the third intermediate in the aqueous cleavage of the Ge-O bond of Ge(OH)-OGeOH (a cluster model of GeO) by acid hydrolysis with H3O⁺, 3 further explicit waters, etchant at 1 mol/L, associative path; at this point: adduct
functional: B3LYP-D4/C-PCM
Ge–O distance to the leaving group: 2.168 angstrom

first intermediate in the aqueous cleavage of the Ge-O bond of GeF3-OSi(OH)3 (a cluster model of a silicate of Ge) by HF2⁻, 3 further explicit waters, etchant at 1 mol/L, associative path; at this point: adduct
functional: B3LYP-D4/C-PCM
Ge–O distance to the leaving group: 1.760 angstrom